## Sr2AsI in No. 166, (11-20) facet, 4.6 Å film
HSE06 results
specific surface energy: 0.53 J m-2

## RhNiCu2 in R-3m, (11-20) surface, 7.7 Å film
MS-B86bl results
remark: doubtful: it includes the strain energy of another functional's geometry
specific surface energy: 1.98 J m-2